DFT results

Formula  Space group  System  Functional  Remark  Work function [eV]
monoclinic Ni3Si4 (001)  C2/m  9.0 Å thick film  MS-PBEl  -  4.3
Co2Ni3  I4/mmm  (110) surface, 5.2 Å film  WC  -  4.6
rhombohedral K5CuSb2 (10-10)  R-3m  6.8 Å thick film  HISS  doubtful  2.5
orthorhombic Fe4Co (010)  Fmmm  7.9 Å thick film  DFT-PBEsol  -  5.0
tetragonal PrMnGe (100)  P4/nmm  4.0 Å thick film  DFT-PBEsol  -  3.0
monoclinic Ca3Ir2B (100)  C2/c  13.4 Å thick film  r²SCAN+D3(BJ)-ATM  -  3.0
monoclinic ZrTe3  P21/m  nanosheet, 3-layer-thick film  r²SCAN+SOC  doubtful  4.9
ScHfIr2  -  (100)-oriented film, around 9 Å thick, {110} surface in the parent cubic setting  hybrid DFT (HSE06)  -  4.3